First-principles data

According to r2SCAN, La₂MgIn₈ (P4/mmm) has a width of hyperbolic range of 0.00 eV and a mean interband ε2 from 800 to 2500 nm of 52. According to r2SCAN, TaNb₂VN (P4/mmm) has a mean Bader charge (Ta) of -0.08 e, a mean Bader charge (Nb) of 0.58 e, a mean Bader charge (V) of 0.76 e and a mean Bader charge (N) of -1.82 e. At the r2SCAN level, ScHfFeRu (P4mm) shows a quadrupole coupling size (Hf) of 499 MHz, a highest NQR line (Hf) of 107 MHz, a field gradient Vzz (Fe) of 0.82 ×10²¹ V/m², a field gradient's asymmetry (Fe) of 0.00, a field gradient Vzz (Ru) of 1.91 ×10²¹ V/m² and a field gradient's asymmetry (Ru) of 0.00. According to r2SCAN, CsKBiO₃ (C2/c) has a states at the Fermi level of 0.18 per eV per atom. At the r²SCAN+U level, Ba₂AlMoO₆ (C2/m) shows a largest spin moment within a sphere of 0.56 μB. At the r²SCAN+rVV10 level, CsSrHgI₅ (C2/c) shows an energy above hull of 52 meV/atom, a cohesive energy of 2.61 eV/atom, a density of 4.57 g/cm³ and a formation energy with spin-orbit coupling of -1.262 eV/atom. At the r²SCAN+rVV10 level, KTlBeCl4 (P21/m) shows an electrons per atom (filled shells, K 3p) of 6.0, a band centre from the valence band top (filled shells, K 3p) of -11.45 eV, an electrons per atom (filled shells, Tl 6s) of 1.9, a band centre from the valence band top (filled shells, Tl 6s) of -2.54 eV, an electrons per atom (filled shells, Tl 6p) of 0.7 and an electrons per atom (filled shells, Cl 3p) of 5.5. According to r2SCAN, DyZn3 (Pnma) has a wavelength (dip in reflectance) of 480 nm and a reflectance (dip in reflectance) of 53 %. At the r2SCAN level, WRh₂Zn (P4/mmm) shows a width of hyperbolic range of 0.00 eV and a mean interband ε2 from 800 to 2500 nm of 28. At the r2SCAN level, CaPdPt₂B (P4/mmm) (remark: elastically unstable) shows an elastic constant (C11) of 284 GPa, an elastic constant (C12) of 89.6 GPa, an elastic constant (C13) of 111 GPa, an elastic constant (C33) of 194 GPa, an elastic constant (C44) of 9.2 GPa and an elastic constant (C66) of -14.7 GPa. According to r2SCAN, NiPtSn₂ (P3̄m1) has a colour CIELAB (L*) of 78, a colour CIELAB (a*) of 2, a colour CIELAB (b*) of 0.00 and a colour CIELAB (C*) of 2. According to r2SCAN, Ba2PdPtCu6 (R-3m) has a formation energy of -0.20 eV/atom. At the r²SCAN+U level, Rb2PuTa2O7 (I4/mmm) shows a volume of 15.1 Å³/atom. At the r2SCAN level, YZn₃As₃ (Pnma) shows an electron density of states mass of 0.49 m_e, an effective density of conduction states at 300 K of 8.7e+18 per cm³, a distance to the next conduction band of 0.00 eV, a hole mass of 0.44 m_e, a hole density of states mass of 0.57 m_e and an effective density of valence states at 300 K of 1.1e+19 per cm³. At the r²SCAN+U level, Li₄NiWO₆ (C2) shows an other spins edge below the valence band top of 0.47 eV and an other spins edge above the conduction band bottom of 0.05 eV. At the r²SCAN+rVV10 level, PbNpBr₆ (C2/m) shows a sizes of spin moments (with spin-orbit coupling, Np) of 2.81 μB and a net spin moment (with spin-orbit coupling) of 2.88 μB per formula unit.